Simulation summary

r²SCAN predicts that Mg/Zr co-substituted wurtzite GaN with cation-site fractions of 16.7% Mg and 16.7% Zr ((0001) film, 0% biaxial strain, one Ga32Mg8Zr8N48 SQS, single-domain) (remark: not checked against measurements) has a C11 of 280 GPa, a C12 of 128 GPa, a C13 of 108 GPa, a C33 of 245 GPa and a C44 of 78 GPa. LDA predicts that Ga-doped polar orthorhombic Hf0.75Zr0.25O2 (Pca2₁) with Ga on 6.25% of cation sites and charge-compensating vacancies on 1.56% of O sites (fully relaxed (zero stress), one Hf23Zr7Ga2O63 SQS realization, single ferroelectric domain, Voigt axes 1 ∥ long lattice vector and 3 ∥ P counted from fluorite) (remark: not checked against measurements) has a C11 of 375 GPa, a C22 of 399 GPa, a C33 of 402 GPa, a C23 of 139 GPa, a C13 of 123 GPa and a C12 of 153 GPa. GGA-PBEsol gives wurtzite AlN with P on 2.08% of the anion sites (stress-free, Al48PN47 cell, single domain) (remark: not checked against measurements) a C11 of 368 GPa, a C12 of 134 GPa, a C13 of 105 GPa, a C33 of 345 GPa and a C44 of 107 GPa. r2SCAN+rVV10 gives wurtzite AlN with B on 12.5% of the cation sites (stress-free, one quasi-random Al42B6N48 cell, single domain) (remark: not checked against measurements) a C11 of 429 GPa, a C12 of 146 GPa, a C13 of 116 GPa, a C33 of 405 GPa and a C44 of 129 GPa. GGA-PBEsol predicts that wurtzite Zn0.67Mg0.33O:Sc with 4.17% cation-site substitution and 2.08% of cation sites vacant for charge compensation (cell and ions relaxed to zero stress, one Zn29Mg16Sc2O48 SQS cell, single ferroelectric domain) (remark: not checked against measurements) has a C11 of 188 GPa, a C12 of 113 GPa, a C13 of 95 GPa, a C33 of 149 GPa and a C44 of 41 GPa. GGA-PBEsol gives Dy-doped polar orthorhombic Hf0.5Zr0.5O2 (Pca2₁) with Dy on 12.5% of cation sites and charge-compensating vacancies on 3.12% of O sites (fully relaxed (zero stress), one Hf14Zr14Dy4O62 SQS realization, single ferroelectric domain, Voigt axes 1 ∥ long lattice vector and 3 ∥ P counted from fluorite) (remark: not checked against measurements) a C11 of 320 GPa, a C22 of 366 GPa, a C33 of 369 GPa, a C23 of 130 GPa, a C13 of 114 GPa and a C12 of 141 GPa. r²SCAN gives Zn/Ta co-substituted wurtzite GaN with cation-site fractions of 33.3% Zn and 16.7% Ta (cell and ions relaxed to zero stress, one Ga24Zn16Ta8N48 SQS cell, single ferroelectric domain) (remark: not checked against measurements) a C11 of 278 GPa, a C12 of 125 GPa, a C13 of 101 GPa, a C33 of 252 GPa and a C44 of 70 GPa. LDA gives Pb-doped polar orthorhombic HfO2 (Pca2₁) with Pb on 6.25% of cation sites and charge-compensating vacancies on 3.12% of O sites (fully relaxed (zero stress), one Hf30Pb2O62 SQS realization, single ferroelectric domain, Voigt axes 1 ∥ long lattice vector and 3 ∥ P counted from fluorite) (remark: not checked against measurements) a C11 of 379 GPa, a C22 of 354 GPa, a C33 of 352 GPa, a C23 of 119 GPa, a C13 of 114 GPa and a C12 of 141 GPa. GGA-PBEsol gives wz-ZnS (stress-free, single domain) (remark: not checked against measurements) a C11 of 126 GPa, a C12 of 59 GPa, a C13 of 46 GPa, a C33 of 150 GPa and a C44 of 29 GPa. GGA-PBEsol predicts that Sb-doped polar orthorhombic Hf0.5Zr0.5O2 (Pca2₁) with Sb on 12.5% of cation sites and charge-compensating vacancies on 3.12% of O sites (fully relaxed (zero stress), one Hf14Zr14Sb4O62 SQS realization, single ferroelectric domain, Voigt axes 1 ∥ long lattice vector and 3 ∥ P counted from fluorite) (remark: not checked against measurements) has a C11 of 281 GPa, a C22 of 310 GPa, a C33 of 315 GPa, a C23 of 107 GPa, a C13 of 87 GPa and a C12 of 114 GPa. LDA gives wurtzite Al0.75Sc0.25N:Si with 6.25% cation-site substitution and 2.08% of cation sites vacant for charge compensation ((0001) film, -3% biaxial strain, one Al32Sc12Si3N48 SQS, single-domain) (remark: not checked against measurements) a C11 of 345 GPa, a C12 of 176 GPa, a C13 of 129 GPa, a C33 of 301 GPa and a C44 of 75 GPa. LDA predicts that wurtzite GaN containing 12.5 at.% boron relative to total cations (cell and ions relaxed to zero stress, one Ga42B6N48 SQS cell, single ferroelectric domain) (remark: not checked against measurements) has a C11 of 396 GPa, a C12 of 144 GPa, a C13 of 108 GPa, a C33 of 433 GPa and a C44 of 107 GPa. r2SCAN+rVV10 gives charge-compensated Ga/Sc co-doped polar orthorhombic ZrO2 (Pca2_1) with Ga on 6.25% and Sc on 6.25% of cation sites and vacancies on 3.12% of O sites (fully relaxed (zero stress), one Zr28Ga2Sc2O62 SQS realization, single ferroelectric domain, Voigt axes 1 ∥ long lattice vector and 3 ∥ P counted from fluorite) (remark: not checked against measurements; the polar phase is strongly distorted) a C11 of 311 GPa, a C22 of 357 GPa, a C33 of 363 GPa, a C23 of 123 GPa, a C13 of 98 GPa and a C12 of 122 GPa. r2SCAN+rVV10 predicts that defective WZ ZnO with an uncompensated vacancy fraction of 2.08% on the O sublattice (no external stress, supercell composition Zn48O47, one polar domain) (remark: not checked against measurements) has a C11 of 204 GPa, a C12 of 126 GPa, a C13 of 111 GPa, a C33 of 217 GPa and a C44 of 37 GPa. GGA-PBEsol gives wurtzite Ga0.75Sc0.25N containing 33.3 at.% aluminum relative to total cations (cell and ions relaxed to zero stress, one Ga20Al16Sc12N48 SQS cell, single ferroelectric domain) (remark: not checked against measurements) a C11 of 297 GPa, a C12 of 141 GPa, a C13 of 120 GPa, a C33 of 246 GPa and a C44 of 84 GPa. GGA-PBEsol predicts that layer-ordered wurtzite AlN with Y on 25% of cation sites, all in every second (0001) cation layer (no external stress, supercell composition Al36Y12N48, one polar domain) (remark: not checked against measurements) has a C11 of 265 GPa, a C12 of 121 GPa, a C13 of 115 GPa, a C33 of 254 GPa and a C44 of 63 GPa. GGA-PBEsol predicts that charge-compensated Y/Sc co-doped polar orthorhombic ZrO2 (Pca2_1) with Y on 3.12% and Sc on 3.12% of cation sites and vacancies on 1.56% of O sites (fully relaxed (zero stress), one Zr30YScO63 SQS realization, single ferroelectric domain, Voigt axes 1 ∥ long lattice vector and 3 ∥ P counted from fluorite) (remark: not checked against measurements) has a C11 of 350 GPa, a C22 of 365 GPa, a C33 of 362 GPa, a C23 of 126 GPa, a C13 of 113 GPa and a C12 of 143 GPa. LDA predicts that wurtzite AlN with Mg on 8.33% of the cation sites and Ti on 8.33% of the cation sites (stress-free, one quasi-random Al40Mg4Ti4N48 cell, single domain) (remark: not checked against measurements) has a C11 of 358 GPa, a C12 of 147 GPa, a C13 of 122 GPa, a C33 of 296 GPa and a C44 of 106 GPa. GGA-PBEsol gives Mg/Zr co-substituted wurtzite AlN with cation-site fractions of 8.33% Mg and 8.33% Zr ((0001) film, 0% biaxial strain, one Al40Mg4Zr4N48 SQS, single-domain) (remark: not checked against measurements) a C11 of 329 GPa, a C12 of 138 GPa, a C13 of 115 GPa, a C33 of 277 GPa and a C44 of 98 GPa. r²SCAN predicts that wurtzite AlN with In on 8.33% of the cation sites ((0001) film at -3% biaxial strain, one quasi-random Al44In4N48 cell, single domain) (remark: not checked against measurements) has a C11 of 439 GPa, a C12 of 180 GPa, a C13 of 112 GPa, a C33 of 453 GPa and a C44 of 102 GPa. GGA-PBEsol gives wurtzite Al0.75Sc0.25N with Zr on 6.25% of the cation sites and compensating vacancies on 2.08% of the cation sites (stress-free, one quasi-random Al32Sc12Zr3N48 cell, single domain) (remark: not checked against measurements) a C11 of 286 GPa, a C12 of 150 GPa, a C13 of 126 GPa, a C33 of 193 GPa and a C44 of 100 GPa. r2SCAN+rVV10 gives wurtzite AlN with substitutional Zn on 12.5% of cations, charge-compensated by N vacancies on 4.17% of the N sublattice (cell and ions relaxed to zero stress, one Al42Zn6N46 SQS cell, single ferroelectric domain) (remark: not checked against measurements) a C11 of 346 GPa, a C12 of 128 GPa, a C13 of 101 GPa, a C33 of 333 GPa and a C44 of 101 GPa. LDA predicts that wurtzite GaN with Mg on 4.17% of the cation sites and Si on 4.17% of the cation sites (stress-free, one quasi-random Ga44Mg2Si2N48 cell, single domain) (remark: not checked against measurements) has a C11 of 361 GPa, a C12 of 137 GPa, a C13 of 101 GPa, a C33 of 400 GPa and a C44 of 95 GPa. HSE06 gives polar orthorhombic (Pca21) ZrO2 with Sc on 6.25% of the cation sites and Nb on 6.25% of the cation sites (fully relaxed (zero stress), one Zr28Sc2Nb2O64 SQS realization, single ferroelectric domain, Voigt axes 1 ∥ long lattice vector and 3 ∥ P counted from fluorite) (remark: not checked against measurements) a C11 of 328 GPa, a C22 of 396 GPa, a C33 of 390 GPa, a C23 of 126 GPa, a C13 of 89 GPa and a C12 of 123 GPa.